amorphous InGaZnO4 of low density (5.53 g/cm³), Ga atom (bonded to 4 O; 3.51 Å from the defect) at an O vacancy holding two H (charge +2; as one H on metal and a hydroxyl; the missing O was bonded to 1 In, 1 Ga and 1 Zn; nearest metals Zn at 1.9 Å, In at 2.1 Å, Ga at 2.7 Å, Zn at 3.4 Å and Zn at 3.4 Å) by r²SCAN (remark: such values missed their lab check; a learned potential made the glass) -> quadrupole coupling C_Q of ⁷¹Ga -28.4 MHz, field-gradient asymmetry η 0.36
SiMe3Cl adsorbed on a free monolayer of WSe2, coverage 0.66 per nm², intact by r2SCAN+rVV10 (remark: not checked against measurements) -> adsorption energy (negative if bound) -0.37 eV
gas-phase reaction Sn(vinyl)4 → SnH(vinyl)3 + C2H2 by ωB97M-V//PBE0-D3(BJ) (remark: not checked against measurements) -> activation enthalpy at 298 K (one step) 335.6 kJ/mol, Gibbs energy of activation at 298 K and 1 bar (one step) 335 kJ/mol, Gibbs energy of activation at 500 K and 1 bar (one step) 334 kJ/mol, Gibbs energy of activation at 700 K and 1 bar (one step) 333 kJ/mol
fluorinated α-Al2O3(0001), with 15.3 F per nm², ligand transfer F* + CCl4 → Cl* + CFCl3, which hands Cl to a top Al atom (originally bonded to 3 O and 3 F), 1.37 nm² cell by r2SCAN+rVV10 (remark: this method missed its lab check on barriers; a lower path may exist; a surface atom is also pulled from its site; its electronic state is in doubt) -> reverse barrier (from an intermediate) 0.37 eV
W adatom on suspended single-layer 1H-MoS2 with a single Nb_Mo substitution, at the saddle point for penetration through the sheet by r2SCAN+rVV10 (remark: the path crosses beside the opening) -> shortest W-Nb distance 3.13 Å, deformation energy of the sheet 8.46 eV
loss of one Ge atom from Ge(SH) to give SH in the gas phase by PBE0-D3(BJ)//ωB97X-D3(BJ) (remark: not checked against measurements; an atom's spin-orbit lowering may be too small) -> bond dissociation energy at 0 K 3.38 eV
SiH3(NiPr2) on hydroxylated h-La2O3(0001) (10.0 OH/nm²), adsorbed as the whole molecule, 0.83 per square nanometre by r2SCAN+rVV10 (remark: one of several forms of this termination; the surface is metastable, as it has a lower form) -> deformation energy of the surface 0.54 eV, deformation energy of the adsorbate 1.33 eV, interaction energy of the deformed adsorbate and surface -2.88 eV, nonlocal dispersion term of the adsorption energy -0.59 eV
potassium–zirconium neutral-atom pair in isolation, lowest-energy electronic state found by scalar-relativistic r2SCAN -> energy of the next electron configuration found above the lowest (0.25 Å apart) 0.13 eV, energy of the next electron configuration found above the lowest (0.3 Å apart) 0.11 eV, energy of the next electron configuration found above the lowest (0.35 Å apart) 0.70 eV, energy of the next electron configuration found above the lowest (0.4 Å apart) 0.87 eV, energy of the next electron configuration found above the lowest (0.45 Å apart) 0.64 eV, energy of the next electron configuration found above the lowest (0.5 Å apart) 0.45 eV
anatase TiO2, Cl_O by DD-RSH-CAM (remark: this method missed its lab check) -> transition level above valence band (+1/0) 4.36 eV, transition level below conduction band (+1/0) 0.30 eV
Si adatom on CuAl2-structured Hf2Si(101) with mixed Hf–Si termination, unreconstructed surface, lowest-energy termination by RPBE + transition-state theory with r2SCAN vibrations (remark: the same calculation in r2SCAN missed its lab check on pure metals' adatoms; this ideal face wouldn't be stable in equilibrium) -> log10 of the defect's own diffusion coefficient in cm²/s at 300 °C (across [-1-11]) -22.9
monoclinic (P21/c) Hf0.25Zr0.75O2 with uncompensated vacancies on 1.56% of the O sites, stress-free, one quasi-random Zr24Hf8O63 cell by r2SCAN+rVV10 -> density 6.907 g/cm³, effective polar phonon frequency 351 cm-1
amorphous In-Zn-O with In:Zn = 1:5, O atom (bonded to 1 In and 3 Zn; 2.59 Å from the defect) at interstitial H (charge -1; as a hydroxyl; nearest metals Zn at 2.3 Å, Zn at 2.4 Å, Zn at 2.4 Å, Zn at 2.5 Å and In at 2.8 Å) by HSE06 on r2SCAN geometries (remark: such values missed their lab check; a learned potential made the glass; it may ionize in a larger cell; metals trap two of the electrons, and in HSE06 such forms are almost never as stable as charge +1) -> quadrupole coupling C_Q of ¹⁷O -1.98 MHz
excess Li atom in non-crystalline MgAl2O4, EF − E_VBM = Eg/2 by r²SCAN (remark: not checked against measurements; a learned potential made the glass) -> most stable charge state 1 e
Ge on Mo's site in free-standing monolayer 2H-MoS2 by rev-vdW-DF2 (remark: a lower bound, as the guest's own compounds aren't counted; not checked against measurements) -> formation energy when neutral (Mo-rich, with Ge from diamond-structure Ge) 5.22 eV, formation energy when neutral (S-rich, with Ge from diamond-structure Ge) 2.55 eV
oxygen-deficient In-doped rutile TiO2 (2 Ti-site In and 1 O vacancy in 8 f.u.), zero-stress geometry, most favorable configuration found, SG Imm2, directions from the ideal rutile cell, a ≤ b by r2SCAN+rVV10 (remark: not checked against measurements; undoped rutile TiO2 comes out much too soft; includes local shifts around the defects) -> mean polar displacement of Ti along a 0.067 Å, mean polar displacement of Ti along b 0.067 Å, mean polar displacement of Ti along c 0.000 Å, ionic polarization from formal charges 10.2 μC/cm²
TiSi2(001) (Strukturbericht C54, clean surface), F atom (bonded to Mo, and to Si of the surface) of intact adsorbed MoF6, adsorption density 0.64 nm⁻² by r2SCAN ΔSCF on r2SCAN+rVV10 geometries (remark: not checked against measurements; the thin slab distorts; the surface is metastable, as it has a lower form; partly dissociated, with a bond stretched by over 18%; at best metastable, as a reacted form is lower; a bond of the surface opens) -> core-level F 1s binding-energy shift (relative to F bonded to Mo in gaseous MoF6, after adding the adsorbate-free surface's work function) -4.29 eV, initial-state part of the F 1s shift (relative to F bonded to Mo in gaseous MoF6, after adding the adsorbate-free surface's work function) -1.99 eV, final-state (screening) part of the F 1s shift (relative to F bonded to Mo in gaseous MoF6, after adding the adsorbate-free surface's work function) -2.30 eV